Calculated properties

rock-salt magnesium selenide (Fm-3m), under 4.5 GPa pressure
functional: r2SCAN
remark: without LO-TO splitting
highest zone-center phonon frequency: 219 cm⁻¹

Au3Ag2In (P-6m2), +1.5% shear strain between [11-20] and [0001]
functional: PET-OMAD-S (machine-learned potential)
remark: without LO-TO splitting
highest zone-center phonon frequency: 167 cm⁻¹

Ge3S2Se (P4/mmm)
functional: SevenNet-l3i5 (machine-learned potential)
remark: without LO-TO splitting
highest zone-center phonon frequency: 208 cm⁻¹

PbSnSSe (P2/m)
functional: MACE-MPA-0 (machine-learned potential)
remark: without LO-TO splitting
highest zone-center phonon frequency: 196 cm⁻¹